DFT results

Q: What does LAK on r²SCAN geometries give for an O atom (bonded to 2 In and 1 Ga; 2.90 Å from the defect) at interstitial H (charge +1; as a hydroxyl; nearest metals In at 2.6 Å, In at 2.7 Å, Ga at 2.7 Å, In at 2.8 Å and In at 3.0 Å) in a-InGaZnO (In:Ga:Zn = 2:1:2) (remark: such values missed their lab check; a learned potential made the glass)?
A: The quadrupole coupling C_Q of ¹⁷O is 4.27 MHz.

Task: estimate the HSE06 ΔSCF on r²SCAN geometries result for a hydroxyl's O at an O vacancy holding two H (charge +2) in amorphous In-Zn oxide (In:Zn = 5:1) (remark: a learned potential made the glass; without the cell's charged background, about 0.2 eV higher per unit of positive charge; some sites include a lasting rearrangement of the glass).
Answer: core-level O 1s binding-energy shift (relative to its element's mean in the defect-free film, mean over 7 sites) 1.55 eV, core-level O 1s binding-energy shift (relative to its element's mean in the defect-free film, lowest of 7 sites) 1.22 eV and core-level O 1s binding-energy shift (relative to its element's mean in the defect-free film, highest of 7 sites) 1.83 eV